Calculated properties

At the GGA-PBEsol level, L12 ZrRh3 shows an elastic modulus C44 of 163.2 GPa, a Poisson's ratio (Hill) of 0.279, a longitudinal wave speed c_L in a polycrystal of 6.030 km s⁻¹, a speed of sound (shear waves, polycrystal) of 3.340 km s⁻¹ and a θ_D^el of 450.2 K. Experiment gives it a Debye temperature of 436 K (calorimetric).

According to MACE-MPA-0 (machine-learned potential), TaNi2Si2 (space group I4/mmm) has an elastic modulus C44 of 71.45 GPa, a Poisson's ratio (Hill) of 0.373, a longitudinal wave speed c_L in a polycrystal of 4.956 km s⁻¹, a speed of sound (shear waves, polycrystal) of 2.229 km s⁻¹ and a θ_D^el of 320.4 K.